{"formula": "trigonal Al₃NPAs", "sg": "P3m1", "case": "[0001] axis strained uniaxially by +1.2%", "xc": "PET-OMat-S+D3(BJ) (machine-learned potential)", "cell volume per atom [Å^3/atom]": 17}
{"formula": "monoclinic Sn₃GeSi₂N₈", "sg": "Pm", "xc": "SevenNet-0 (machine-learned potential)", "formation enthalpy [eV/atom]": -0.2}
{"formula": "tetragonal La₂ScAlO₆", "sg": "P4/mmm", "xc": "PET-OMAD-S (machine-learned potential)", "cell volume per atom [Å^3/atom]": 12}
{"formula": "chalcopyrite CuAlS₂", "case": "[100] axis strained uniaxially by +1.5%", "expt.": "unstrained CuAlS2 (I-42d): hole mass 1.1 m_e (single crystal, heavy holes, topmost valence band V1, from exciton translation mass 1.0-1.3, exciton reflectivity analysis)", "xc": "PBE+D3(BJ)", "hole eff. mass (directional harmonic avg.) [m_0]": 0.719}